3C-SiC (F-43m), Cu on Si's site, charge -1, 2 unpaired electrons | GGA-PBEsol (remark: rough, as its electronic state depends on the k-points) | d_Cu–C (3 nearest C): 2.00 Å | 4th shortest Cu–C interatomic distance: 2.01 Å